Computed values

Q: What does hybrid DFT (HSE06) give for CaSiB2O6 (P1)?
A: The magnetic moment is 0.00 Bohr magnetons per atom.

Task: estimate the DFT (r2SCAN) result for trigonal BaY2ThO6 (P-3m1).
Answer: magnetic moment 0.00 Bohr magnetons per atom

Task: estimate the RPBE against the same mixture result for orthorhombic SrCa2Zr2O7 (Cmc21) (compare: mixture).
Answer: RPBE energy relative to the mixture of competing phases 11 meV atom⁻¹

Q: What does DFT (r2SCAN) give for tetragonal NaCuMnSe2 (P4/nmm)?
A: The atomic volume is 22.7 Å3/atom.

Task: estimate the r2SCAN+D4 result for orthorhombic POCl3 (Pnma).
Answer: magnetic moment 0.00 Bohr magnetons per atom

Q: What does r2SCAN+rVV10 give for orthorhombic Ba2InSbSe5 (Cmc21)?
A: The magnetic moment is 0.00 Bohr magnetons per atom.

Task: estimate the r2SCAN+U result for MgFe4MoO8 (C2/m).
Answer: magnetic moment 0.00 Bohr magnetons per atom

Q: What does DFT (PBE) give for trigonal Gd4O5Se (P-3m1)?
A: The calculated energy band gap is 1.65 eV.

Task: estimate the hybrid DFT (HSE06) result for monoclinic MnFe2S4 (Pc).
Answer: calculated min. direct gap 2.34 eV and mass per unit volume 3.12 g/cc

Q: What does r2SCANh give for SrLa2Ga2O7 (I4/mmm)?
A: The atomic volume is 12.7 Å3/atom.

Task: estimate the r2SCAN+rVV10 result for trigonal Rb2Ba4S5 (P-3m1).
Answer: E_f -2.06 eV per atom

Q: What does DFT (r2SCAN) give for cubic LiBe5 (F-43m)?
A: The bulk modulus K is 95 GPa.

Task: estimate the DFT (r2SCAN) result for cubic MnNiRuSn (F-43m).
Answer: E_f -0.21 eV per atom

Task: estimate the hybrid DFT (HSE06) result for monoclinic RbK2As7 (Cc).
Answer: calculated min. direct gap 2.27 eV

Task: estimate the PBE linear response result for Fe2VSi (Fm-3m) (transition: Néel).
Answer: Weiss constant θ from linear-response J_ij 18 K, energy width of the spin-wave dispersion from a linear-response (LR) calculation 563 meV and spin-wave velocity v_sw from linear-response theory 80.7 km s⁻¹

Task: estimate the r2SCAN+rVV10 result for triclinic Zr6N6I3Cl5 (P1).
Answer: magnetic moment 0.00 Bohr magnetons per atom